At the r²SCAN with HSE06's opening level, SiO2(amorphous)/HfO2(largely crystalline) with a layer of 50% Al–50% La mixed oxide (remark: a learned potential made the glass) shows a calculated slab band gap of 4.985 eV.